DFT results

| crystal | symmetry | functional | remark | result |
|---|---|---|---|---|
| rhombohedral Al2Cl8CsHg | R-3, #148 | r2SCAN+rVV10 | - | spontaneous magnetization 0.034 T |
| Nb8Sn | I4/mmm | r²SCAN | - | enthalpy of formation -0.05 eV/atom |
| rhombohedral NiRh2V | R-3m, #166 | r²SCAN | metallic, and in good metals electrons carry most of the heat | Pugh ratio (K/G) 1.90; longitudinal elastic wave velocity (v_l) 6.24 km s⁻¹; speed of sound (transverse waves) 3.47 km s⁻¹; average sound velocity 3.87 km s⁻¹; θ_D 493 K; minimum phonon thermal conductivity 1.3 W m⁻¹ K⁻¹ |
| orthorhombic Ir2Pt3Rh3 | Immm, #71 | r²SCAN | - | mean Bader charge on rhodium atoms 0.18 e; mean Bader charge on iridium atoms 0.04 e; mean Bader charge on platinum atoms -0.20 e |
| Rb4Ce3YSe8 | R-3m | r2SCAN+rVV10 | - | total magnetic moment per atom 0.06 μB per atom |
| trigonal Ca4O9V2 | P-3c1, #165 | r²SCAN | elastically unstable | elastic stiffness C11 233 GPa; elastic stiffness C12 131 GPa; elastic stiffness C13 61.3 GPa; elastic stiffness C33 193 GPa; elastic stiffness C44 8.7 GPa; elastic stiffness C14 23.7 GPa |
| monoclinic NiSnTe4 | P2/m, #10 | r2SCAN+rVV10 | - | ρλ product along the least favorable axis 39.2 ×10⁻¹⁶ Ω m² |
| hexagonal In3Ni2RhY3 | P-62m, #189 | r²SCAN | - | K_0 96 GPa |